According to vdW-DF2, trisilylamine adsorbed on bare Ir(111) (coverage 0.98 per nm², reacted: split into Si3NH3 (on Ir) and 6 × H (on Ir), 6 Si-H bonds opened) has a shortest bond from adsorbate Si to surface Ir of 2.36 Å.